{"compound": "Sr2Ru3O8 (110) surface", "space_group": "C2/m, No. 12", "system": "5.4 Å thick film", "method": "DFT-r2SCAN", "electron affinity [eV]": 3.4}
{"compound": "AgCuIn2Te4 (100) surface", "space_group": "I-42m, No. 121", "system": "6.3 Å thick film", "method": "DFT-PBEsol", "electron affinity [eV]": 4.5}
{"compound": "SrLaAsS", "space_group": "R3m", "system": "(11-20) surface, 4.3 Å film", "method": "SCAN", "electron affinity [eV]": 2.1}
{"compound": "Rb2OsO4 (101) surface", "space_group": "I-42m, No. 121", "system": "10.2 Å thick film", "method": "MS1", "electron affinity [eV]": 2.7}
{"compound": "Mo2SeTe3", "space_group": "Cm, No. 8", "system": "two-dimensional structure, thickness of 2 layers", "method": "r2SCAN+rVV10", "remark": "doubtful", "electron affinity [eV]": 4.4}
{"compound": "RbCaSb", "space_group": "P4/nmm", "system": "(100) surface, 8.0 Å film", "method": "DFT-HSE06", "electron affinity [eV]": 2.5}
{"compound": "MgGaAs (100) surface", "space_group": "C2, No. 5", "system": "11.1 Å thick film", "method": "DFT-r2SCAN", "electron affinity [eV]": 4.2}
{"compound": "La2CoAlO6 (11-20) surface", "space_group": "R-3, No. 148", "system": "5.4 Å thick film", "method": "BLYP", "remark": "doubtful", "electron affinity [eV]": 4.5}
{"compound": "stibnite Sb2S3", "space_group": "Pnma, No. 62", "system": "two-dimensional structure, number of layers: 1", "method": "r2SCAN+D3(BJ)", "electron affinity [eV]": 4.1}
{"compound": "YAlO3 (110) surface", "space_group": "Pmc21, No. 26", "system": "11.8 Å thick film", "method": "vdW-DF", "electron affinity [eV]": 2.2}
{"compound": "Ga2S3 (010) surface", "space_group": "Cm, No. 8", "system": "5.5 Å thick film", "method": "DFT-PBEsol", "electron affinity [eV]": 4.3}
{"compound": "zincblende BeO (110) surface", "system": "5.4 Å thick film", "method": "LAK", "electron affinity [eV]": 1.3, "measured": "BeO (P63mc): electron affinity = 1.5 eV"}
{"compound": "In3AlSb4 (11-20) surface", "space_group": "P3m1, No. 156", "system": "11.3 Å thick film", "method": "HSE03", "electron affinity [eV]": 3.7}
{"compound": "Ba2CuP2O8", "system": "(001)-oriented film, t ≈ 13 Å, outermost O atoms replaced with S", "method": "HISS", "electron affinity [eV]": 5.5}
{"compound": "Sr2CuGaO3S (100) surface", "space_group": "P4/nmm, No. 129", "system": "7.7 Å thick film", "method": "HSE12", "electron affinity [eV]": 2.5}
{"compound": "BaI4 (100) surface", "space_group": "P-1, No. 2", "system": "17.2 Å thick film", "method": "r2SCAN+D3(BJ)-ATM", "electron affinity [eV]": 4.5}
{"compound": "Li2SrSe2 (11-20) surface", "space_group": "P-3m1, No. 164", "system": "8.6 Å thick film", "method": "DFT-PBEsol", "electron affinity [eV]": 2.1}
{"compound": "γ-CsPbI3 (010) surface", "space_group": "Pnma, No. 62", "system": "9.5 Å thick film", "method": "TASK", "electron affinity [eV]": 1.9}
{"compound": "PbCdSn2Te4 (010) surface", "space_group": "C2/m, No. 12", "system": "11.1 Å thick film", "method": "DFT-HSE06", "electron affinity [eV]": 4.0}
{"compound": "InBiS", "space_group": "C2/m, No. 12", "system": "two-dimensional structure, thickness of 2 layers", "method": "MS-PBEl", "electron affinity [eV]": 3.6}
{"compound": "Al4N2PAs", "space_group": "P3m1", "system": "(11-20) surface, 8.8 Å film", "method": "DFT-PBEsol", "electron affinity [eV]": 3.9}
{"compound": "LaHI2", "system": "neutral hydrogen vacancy defect (v_H) in a sheet, 64 atoms per supercell", "method": "r2SCAN+D3(BJ)-ATM", "electron affinity [eV]": 3.5}
{"compound": "Fr2NiCl6 (110) surface", "space_group": "Fm-3m, No. 225", "system": "14.5 Å thick film", "method": "r2SCAN+rVV10", "electron affinity [eV]": 6.1}
{"compound": "InAlS2 (100) surface", "space_group": "I4/mcm, No. 140", "system": "3.9 Å thick film", "method": "DFT (LDA)", "electron affinity [eV]": 5.0}
{"compound": "W3Mo2S6Se4", "space_group": "Cm", "system": "sheet, 1 layer", "method": "HSE06+D3(BJ)", "electron affinity [eV]": 3.8}
{"compound": "Mg2CdZn2Te5", "space_group": "I-4m2", "system": "(100) surface, 8.9 Å film", "method": "DFT-PBEsol", "electron affinity [eV]": 3.6}
{"compound": "IrPTe", "space_group": "P213", "system": "(001) surface, 6.0 Å film", "method": "DFT-PBEsol", "electron affinity [eV]": 4.5}
{"compound": "CuTa2O6 (100) surface", "space_group": "Imm2, No. 44", "system": "5.7 Å thick film", "method": "r2SCAN+D3(BJ)-ATM", "electron affinity [eV]": 5.9}
{"compound": "WMoS4", "system": "neutral S-on-Mo antisite in a sheet, 24-atom cell", "method": "DFT-HSE06", "electron affinity [eV]": 4.9}
{"compound": "K2HgSeTe", "space_group": "P21/m", "system": "(100) surface, 15.9 Å film", "method": "DFT-r2SCAN", "electron affinity [eV]": 2.7}
{"compound": "YHOSe (110) surface", "space_group": "P21/m, No. 11", "system": "12.5 Å thick film", "method": "DFT-r2SCAN", "electron affinity [eV]": 1.6}
{"compound": "La2OSe2 (100) surface", "space_group": "Cmc21, No. 36", "system": "4.2 Å thick film", "method": "DFT-PBEsol", "electron affinity [eV]": 3.1}